DFT results

Crystal; Symmetry; Case; Method; Result; measured
monoclinic Cu₁₆SiB₁₆S₃₁; P2; -; r2SCAN; compression modulus 121 GPa; -
orthorhombic Ta₃Co₃GaSn₂; Imm2; -; r2SCAN; formation energy -0.19 eV/atom; -
cubic Yb₃Al₂Si₃O₁₂; Ia-3d; -; HSE06; theoretical smallest valence-to-conduction band separation at the same k-point 1.86 eV; -
monoclinic Sc₁₁Te₁₆; C2/m; -; r²SCAN+rVV10; "average surface energy γ_avg of the Wulff particle 0.44 J/m²; percentage of total facet area from the dominant form in the equilibrium morphology 38 %; flatness of the equilibrium crystal shape 1.78; particle elongation (Gibbs–Wulff construction) 1.04; equilibrium morphology sphericity 0.82; energy of formation of a 5 nm nanocrystal -1.297 eV/atom"; -
YAlO3; Pnma; -; r2SCAN; theoretical smallest valence-to-conduction band separation at the same k-point 6.27 eV; -
Bi8Se; P21/m; -; r²SCAN+rVV10; formation energy -0.03 eV/atom; -
trigonal HgTe; P3₂21; -; r2SCAN; "energy separation between the CBM and the opposite-spin conduction band edge 0.00 eV; vertical energy gap from the conduction band edge to the next band up 1.80 eV; smallest energy separation to the next band among states near the valence band maximum 0.11 eV; effective hole mass mh* along the direction of smallest mass 0.70 m_e; hole effective mass in the heaviest direction 1.49 m_e; magnitude of the exchange splitting of the valence band edge 0.00 eV"; HgTe (F-43m): hole mass 0.42 m_e
monoclinic B₄O₃N₂; Cm; -; r2SCAN; cell volume per atom 9.7 Å³ per atom; -
hexagonal ScNi₃; P6₃/mmc; -; r2SCAN; "crystal density 7.31 g/cm^3; energy relative to the most stable decomposition products 51 meV atom⁻¹; cohesive energy 4.85 eV/atom; electronic DOS g(EF) 0.80 per eV per atom"; -
orthorhombic Ba₂WO₅; Pnma; Hᵢ center; derived from the study of a defect (r²SCAN, against HSE06's band edges), and from the study of self-trapping (r²SCAN, with the carrier's self-interaction removed); energy to replace an electron hole with H⁺ -1.19 eV; -
triclinic Bi₁₂HfO₂₀; P1; -; r2SCAN; cell volume per atom 16.7 Å³ per atom; -
tetragonal CuBS₂; I-42d; Ni_Cu center; the study of a defect (r²SCAN, against HSE06's band edges); defect formation energy E_f (EF at midgap, most favorable chemical potentials) 0.38 eV; -